β-Si₃N₄(0001) covered with NH₂ (6.0 nm⁻²) and NH (6.0 nm⁻²), band of the antisymmetric deformation of CH3 bonded to N (8 modes per cell) at the reacting site after the step N-H* + HfCp(NMe2)3 → N-Hf(C5H5)(NMe2)2* + HNMe2, 1.5 nm² cell by r²SCAN+rVV10 (remark: such values missed their lab check in r2SCAN+rVV10; the product may have lower forms) -> lower end of the band's harmonic frequency range 1457 1/cm, harmonic wave number of the uppermost mode in the band 1503 1/cm, harmonic infrared absorption frequency for surface-normal polarisation 1494 1/cm, harmonic IR band position for light polarized parallel to the surface 1479 1/cm
amorphous InGaZnO₄ with a low mass density of 5.24 g cm⁻³, O atom (bonded to 1 In and 2 Zn; 3.32 Å from the defect) at interstitial H (charge +1; as a hydroxyl; nearest metals Zn at 2.5 Å, Zn at 2.6 Å, Zn at 2.6 Å, In at 2.7 Å and In at 3.2 Å) by HSE06 on r²SCAN geometries (remark: such values missed their lab check; a learned potential made the glass; includes a lasting rearrangement of the glass) -> ¹⁷O QCC (C_Q) 5.19 MHz
reactant complex of the gas-phase oxidative addition Ir(acac)(CO) + SiH2Cl2 → Ir(SiH2Cl)(acac)Cl(CO), singlet; acac: acetylacetonate by r²SCAN-D4//ωB97X-D3(BJ) (remark: not checked against measurements) -> relative enthalpy at 298 K (vs. separated reactants) -102.6 kJ mol⁻¹
the reaction SiCl2F* → SiClF* + Cl* on Si-terminated NbSi2(10-12) by harmonic transition-state theory on rev-vdW-DF2 (remark: this method missed its lab check on barriers) -> log10 of the rate constant of the forward reaction in s⁻¹ at 200 °C 11.1, log10 of the rate constant of the forward reaction in s⁻¹ at 300 °C 11.4, log10 of the rate constant of the forward reaction in s⁻¹ at 400 °C 11.5, 300 °C reverse rate constant per site at unit coverages, log10(k/s⁻¹) 8.4
silanol-terminated SiO₂ (α-cristobalite, (101) face) with 4.9 single ≡Si–OH sites per nm², F atom (in C2F4; bonded to C; one of 4 alike) of reacted C2F4 (turned into C2HF4O (with OH from the slab, on Si)), coverage 0.61 per nm² by HSE06 ΔSCF on r²SCAN+rVV10 geometries (remark: its lab check passed, but had no case like this; other products may be lower) -> F 1s BE (vs. E_vac of the adsorbate-free surface, one-point calibration to experiment) 692.70 eV
CH₃CN* → CH₂CN* + H* on Co/Si-terminated CoSi(100) by optB88-vdW//rev-vdW-DF2 (remark: the same calculation in rev-vdW-DF2 missed its lab check) -> barrier height from the adsorbed reactant to the transition state 1.09 eV, Ea,app (from the gas-phase reactant) -0.17 eV
MoO₂Br₂* + Al* → MoO₂Br* + AlBr* on Mo(321) by RPBE//rev-vdW-DF2 (remark: this method puts whole depositions too far uphill) -> reaction energy for separately adsorbed reactants and products -0.23 eV
alpha-GaN, Si substitutional on Ga next to a vacancy on the Ga sublattice, charge 0, spin 1, about C1 symmetry, nucleus: Ga with 4 N at 1.93 to 1.95 Å, 1.93 Å from the atom with the most spin by HSE06 (remark: the ground state is unsure) -> ⁶⁹Ga quadrupole coupling constant 9.36 MHz, asymmetry of the EFG tensor 0.74, net spin within the atom's Voronoi cell -0.002 electrons, s-orbital spin population in the atom's PAW sphere -0.005 electrons, integrated p spin density inside the atomic PAW sphere -0.010 electrons, d-orbital spin population in the atom's PAW sphere 0.010 electrons